DFT results

## beta-TiAl₂O₅, Ni at the Al position, 1 in 12
HSE06 hybrid DFT results
computed largest gap near EF: 2.647 eV
computed energy separation between the highest filled and lowest empty states: 2.647 eV
total magnetic moment per cell: 3 μB
largest atomic spin magnetic moment: 2.137 μB